According to r²SCAN+rVV10 with HSE06 band edges, F-43m CdS(110) on R-3m NaYS2(10-14) has a valence offset (film less substrate) of 0.40 eV and a conduction offset (film less substrate) of -0.67 eV.
According to r²SCAN, a-Ga0.9Sr0.1O1.45 in contact with GaN (remark: a learned potential made the glass) has an insulator density of 4.757 g/cm³ and an insulator's optical permittivity of 3.257.
At the r²SCAN+rVV10 level, Zr5Te4(110)/CaI2(0001) (remark: this method failed a lab check: work of separation) shows a work of separation of 0.22 J/m².
According to r²SCAN+rVV10 with HSE06 band edges, Ba2PbO4(001) with an Ir(100) overlayer (remark: this method failed a lab check: a barrier's change between two metals on one substrate) has an electron barrier of -0.22 eV and a hole barrier of 2.63 eV.
According to r²SCAN+rVV10, P63/mmc BN(0001) on P6322 BaAl2O4(0001) has a work of separation of 0.45 J/m², a shortest distance across of 2.24 Å and an interface dipole of -0.74 eV.
According to r²SCAN+rVV10, CrB4(100)/AlSb(110) has a shortest distance across of 2.18 Å and an interface dipole of -0.76 eV.
At the r²SCAN+rVV10 with HSE06 band edges level, P3121 AlPO4(10-10) on C2/c SnNb2O6(100) shows a valence offset (film less substrate) of -6.28 eV and a conduction offset (film less substrate) of -0.92 eV.
According to r²SCAN+rVV10 with HSE06 band edges, Ti(0001) on KCl(110) (rock salt structure) has an electron barrier of 1.31 eV.
At the r²SCAN level, the Si(111)–ScCu interface shows an interface energy of -0.66 J/m².
At the r²SCAN level, amorphous SiO2/predominantly crystalline HfO2 with an oxide layer of 50% tin and 50% tellurium (remark: a learned potential made the glass) shows a threshold shift of -0.390 V, an added thickness of 3.210 Å and an energy per cation from its crystalline oxide of 0.227 eV.
At the r²SCAN with HSE06 band edges level, the β-Ga2O3(001)–TiAl2 interface (remark: this method failed its lab check) shows an electron barrier of -0.02 eV and a hole barrier of 4.20 eV.
According to r²SCAN+rVV10 with HSE06 band edges, CeO2(110) on Li3N(10-10) has a valence offset (film less substrate) of -2.08 eV and a conduction offset (film less substrate) of -0.61 eV.
According to r²SCAN+rVV10, ZrNi3(10-11)/Ag3Sn(100) has a work of separation of 3.21 J/m², a shortest distance across of 2.48 Å and a contact potential of 0.14 eV.
According to r²SCAN with HSE06 band edges, the β-Ga2O3(001)–PtTe interface (remark: this method failed its lab check) has an electron barrier of 1.44 eV and a hole barrier of 2.75 eV.
According to r²SCAN+rVV10, Fddd TiGe2(010) on Fm-3m YSb(100) has a work of separation of 1.23 J/m², a shortest distance across of 2.63 Å and a contact potential of 0.49 eV.
According to r²SCAN+rVV10 with HSE06 band edges, monolayer BiOCl on a NbC(100) electrode (remark: this method failed a lab check: a barrier's change between two contacts, against spectra) has a hole barrier of 3.96 eV.